DFT results

Calculations on Ag substituting for Pd in Sc3Pd2Al3Si (P31m) (1 in 12) with OFR2 (remark: doubtful: it includes the strain energy of another functional's geometry) yield a substitution energy of 1.48 eV.